compound & system & method & remark & E_a(molecular desorption, 250 °C) in the Arrhenius rate law [eV] & log10 k_des (k_des in s⁻¹) for desorption of the intact molecule at 150 °C & log10 k_des (k_des in s⁻¹) for desorption of the intact molecule at 250 °C & log10 k_des (k_des in s⁻¹) for desorption of the intact molecule at 350 °C \\
\hline
bare Cu(110) & bis(ethylcyclopentadienyl)ruthenium adsorbed on a full inhibitor layer of (dimethylamino)trimethylsilane (bound by SiMe3(NMe2) → SiC5H14N* + ½ H2; 1.9 per nm²), less one molecule per cell,, 1.08 nm² cell & transition-state theory on rev-vdW-DF2//r²SCAN+rVV10 & not checked against measurements; with estimated vibrations & 1.16 & 3.9 & 6.5 & 8.3 \\